First-principles data

ordered Ta$_{0.75}$Nb$_{0.25}$Co$_{3}$ [P$\bar{6}$m2], Co$_{\mathrm{Ta}}$ (q = 0) (site 2 of 2), periodic cell with 48 atoms by PBEsol → average displacement of first-nearest-neighbor atoms away from the defect site -0.073 angstrom, maximum host-atom displacement 0.095 angstrom
intermetallic PdAu$_{14}$In [Amm2], Pd$_{\mathrm{Au}}$ (q = 0) (site 3 of 7), periodic cell with 32 atoms by r2SCAN → average displacement of first-nearest-neighbor atoms away from the defect site -0.020 angstrom, maximum host-atom displacement 0.041 angstrom
shandite-type Co$_{3}$Sn$_{2}$Se$_{2}$, v$_{\mathrm{Se}}$ (q = 0), periodic cell with 28 atoms by r2SCAN → average displacement of first-nearest-neighbor atoms away from the defect site -0.137 angstrom, maximum host-atom displacement 0.203 angstrom
KNaSn2Cl6 [R3], neutral K vacancy, 40-atom cell by PBEsol → average displacement of first-nearest-neighbor atoms away from the defect site 0.202 angstrom, maximum host-atom displacement 0.511 angstrom
Sr$_{3}$Al$_{2}$Hf$_{3}$O$_{12}$ (strontium aluminum hafnium oxide) [R3], Hf$_{\mathrm{Al}}$ (q = 0) (site 2 of 2), periodic cell with 40 atoms by r2SCAN → average displacement of first-nearest-neighbor atoms away from the defect site 0.114 angstrom, maximum host-atom displacement 0.162 angstrom
BeHg$_{3}$S$_{4}$ (beryllium mercury sulfide) [Cm], v$_{\mathrm{Hg}}$ (q = 0) (site 2 of 3), periodic cell with 32 atoms by r2SCAN → average displacement of first-nearest-neighbor atoms away from the defect site -0.229 angstrom, maximum host-atom displacement 0.345 angstrom
Pb$_{3}$Sn$_{2}$SeTe$_{4}$ [Cm], v$_{\mathrm{Pb}}$ (q = 0) (site 2 of 3), periodic cell with 30 atoms by r2SCAN → average displacement of first-nearest-neighbor atoms away from the defect site 0.096 angstrom, maximum host-atom displacement 0.183 angstrom
intermetallic Mo$_{2}$NiAl$_{9}$ [P1], Mo$_{\mathrm{Al}}$ (q = 0) (site 5 of 5), periodic cell with 36 atoms by r2SCAN → average displacement of first-nearest-neighbor atoms away from the defect site -0.005 angstrom, maximum host-atom displacement 0.128 angstrom
GaAlB$_{2}$P$_{4}$ [Pm], v$_{\mathrm{P}}$ (q = 0) (site 2 of 4), periodic cell with 64 atoms by r2SCAN → average displacement of first-nearest-neighbor atoms away from the defect site 0.191 angstrom, maximum host-atom displacement 0.447 angstrom
CrAg$_{3}$S$_{4}$ (chromium silver sulfide) [I$\bar{4}$2m], v$_{\mathrm{Ag}}$ (q = 0) (site 1 of 2), periodic cell with 32 atoms by r2SCAN → average displacement of first-nearest-neighbor atoms away from the defect site -0.001 angstrom, maximum host-atom displacement 0.062 angstrom
Pt$_{4}$Cu$_{5}$Ge (platinum copper germanide) [P$\bar{1}$], v$_{\mathrm{Pt}}$ (q = 0) (next to 7 Cu, 2 Ge and 3 Pt), periodic cell with 30 atoms by r2SCAN → average displacement of first-nearest-neighbor atoms away from the defect site -0.053 angstrom, maximum host-atom displacement 0.134 angstrom
KIn2ClBr2 [I4/mmm], neutral Br vacancy, 30-atom cell by r2SCAN → average displacement of first-nearest-neighbor atoms away from the defect site -0.316 angstrom, maximum host-atom displacement 0.848 angstrom
Tl$_{2}$CdGeSe$_{4}$ [I$\bar{4}$2m], v$_{\mathrm{Tl}}$ (q = 0), periodic cell with 32 atoms by r2SCAN → average displacement of first-nearest-neighbor atoms away from the defect site -0.087 angstrom, maximum host-atom displacement 0.490 angstrom
FeNi$_{3}$B$_{2}$ (iron nickel boride) [C2], v$_{\mathrm{Ni}}$ (q = 0) (next to 4 B, 4 Fe and 7 Ni), periodic cell with 36 atoms by PBEsol → average displacement of first-nearest-neighbor atoms away from the defect site -0.043 angstrom, maximum host-atom displacement 0.256 angstrom
NaBiTi$_{2}$O$_{6}$ (sodium bismuth titanium oxide) [R3], v$_{\mathrm{Na}}$ (q = 0), periodic cell with 40 atoms by r2SCAN → average displacement of first-nearest-neighbor atoms away from the defect site 0.071 angstrom, maximum host-atom displacement 0.148 angstrom
Ta3Nb2 [I4/mmm], neutral Nb vacancy, 25-atom cell by r2SCAN → average displacement of first-nearest-neighbor atoms away from the defect site -0.080 angstrom, maximum host-atom displacement 0.099 angstrom
In$_{3}$Al$_{2}$AsSb$_{4}$ [Imm2], Sb$_{\mathrm{In}}$ (q = 0) (site 3 of 3), periodic cell with 30 atoms by r2SCAN → average displacement of first-nearest-neighbor atoms away from the defect site 0.135 angstrom, maximum host-atom displacement 0.147 angstrom
In$_{3}$GaP$_{2}$Sb$_{2}$ [R3m], Ga$_{\mathrm{In}}$ (q = 0) (next to 4 P), periodic cell with 32 atoms by r2SCAN → average displacement of first-nearest-neighbor atoms away from the defect site -0.125 angstrom, maximum host-atom displacement 0.138 angstrom
HfPt5Al [P4/mmm], neutral Hf-on-Al antisite, 28-atom cell by r2SCAN → average displacement of first-nearest-neighbor atoms away from the defect site 0.078 angstrom, maximum host-atom displacement 0.078 angstrom
CuGeF6 [P-1], neutral Cu-on-Ge antisite, 32-atom cell by r2SCAN → average displacement of first-nearest-neighbor atoms away from the defect site 0.113 angstrom, maximum host-atom displacement 0.288 angstrom
Ga$_{5}$AlN$_{3}$P$_{3}$ [Cm], v$_{\mathrm{Ga}}$ (q = 0) (next to 3 N and 1 P), periodic cell with 36 atoms by r2SCAN → average displacement of first-nearest-neighbor atoms away from the defect site 0.128 angstrom, maximum host-atom displacement 0.396 angstrom
AuPd3Te8 [C2/m], neutral tellurium vacancy (V_Te) (site 3 of 3), 36-atom cell by r2SCAN → average displacement of first-nearest-neighbor atoms away from the defect site 0.087 angstrom, maximum host-atom displacement 0.198 angstrom
intermetallic Mg$_{3}$Y$_{3}$Au$_{2}$Cu [P31m], Mg$_{\mathrm{Y}}$ (q = 0), periodic cell with 27 atoms by r2SCAN → average displacement of first-nearest-neighbor atoms away from the defect site -0.041 angstrom, maximum host-atom displacement 0.092 angstrom
intermetallic ZrRuPdGa [I$\bar{4}$m2], Ru$_{\mathrm{Zr}}$ (q = 0), periodic cell with 32 atoms by r2SCAN → average displacement of first-nearest-neighbor atoms away from the defect site -0.072 angstrom, maximum host-atom displacement 0.132 angstrom
intermetallic YZnGa$_{2}$ [P4/mmm], Ga$_{\mathrm{Zn}}$ (q = 0), periodic cell with 32 atoms by r2SCAN → average displacement of first-nearest-neighbor atoms away from the defect site 0.023 angstrom, maximum host-atom displacement 0.047 angstrom
Cd$_{2}$OS [P3m1], v$_{\mathrm{Cd}}$ (q = 0) (next to 3 O and 1 S), periodic cell with 36 atoms by r2SCAN → average displacement of first-nearest-neighbor atoms away from the defect site 0.366 angstrom, maximum host-atom displacement 0.567 angstrom
In$_{2}$AlP$_{2}$As [Cm], v$_{\mathrm{Al}}$ (q = 0) (next to 1 As and 3 P), periodic cell with 36 atoms by r2SCAN → average displacement of first-nearest-neighbor atoms away from the defect site -0.591 angstrom, maximum host-atom displacement 2.271 angstrom
La$_{2}$Se$_{3}$ (lanthanum selenide) [P2$_{1}$/m], v$_{\mathrm{Se}}$ (q = 0) (4-fold site), periodic cell with 30 atoms by r2SCAN → average displacement of first-nearest-neighbor atoms away from the defect site 0.229 angstrom, maximum host-atom displacement 0.340 angstrom
intermetallic FeIr$_{4}$Co$_{3}$ [I4/mmm], Fe$_{\mathrm{Ir}}$ (q = 0), periodic cell with 32 atoms by r2SCAN → average displacement of first-nearest-neighbor atoms away from the defect site -0.013 angstrom, maximum host-atom displacement 0.032 angstrom
Ge$_{6}$SSe$_{4}$Te [P3m1], S$_{\mathrm{Se}}$ (q = 0) (site 2 of 4), periodic cell with 36 atoms by HSE06 → average displacement of first-nearest-neighbor atoms away from the defect site -0.038 angstrom, maximum host-atom displacement 0.076 angstrom
ScNi2Si [P63/mmc], neutral Ni vacancy, 32-atom cell by r2SCAN → average displacement of first-nearest-neighbor atoms away from the defect site 0.001 angstrom, maximum host-atom displacement 0.148 angstrom
intermetallic Nb$_{6}$Mo$_{5}$Al [C2/m], v$_{\mathrm{Mo}}$ (q = 0) (site 3 of 3), periodic cell with 24 atoms by r2SCAN → average displacement of first-nearest-neighbor atoms away from the defect site -0.018 angstrom, maximum host-atom displacement 0.079 angstrom